Calculated properties

Formula	Case	Method	Remark	Initial-state O 1s core-level shift (CLS) from the mean O binding energy in the defect-free film [eV]	Initial-state oxygen 1s core-electron binding energy minus that of the same atom without the defect [eV]
InGaZnO4 (amorphous)	O atom (bonded to 2 In, 1 Ga and 1 Zn; 3.16 Å from the defect) (the lower in shift of 2 such) at an O vacancy holding one H (charge -1; as H on metal; the missing O was bonded to 1 Ga and 3 Zn; nearest metals Zn at 1.8 Å, Zn at 1.9 Å, Zn at 2.0 Å, Ga at 3.0 Å and In at 3.3 Å)	r2SCAN meta-GGA	not checked against measurements; a learned potential made the glass; it may ionize in a larger cell; metals trap two of the electrons, and in HSE06 such forms are almost never as stable as charge +1; without the cell's charged background, about 0.2 eV higher per unit of positive charge; with the core hole its sign may differ	-0.54	-0.21